Simulation summary

DFT-HSE06 run on Sb4STe5, As substituting for Te (site 3 of 3) in a sheet, 1 in 10 (remark: doubtful) finished: net spin magnetic moment per cell = 0.500 μ_B, largest local magnetic moment (spin contribution) = 0.128 μ_B
DFT-HSE06 run on CsCl-type ruthenium aluminide, Mg-on-Ru substitution, 1-in-32 replacement finished: N(E) within ~0.4 eV of EF = 0.549 states/eV per atom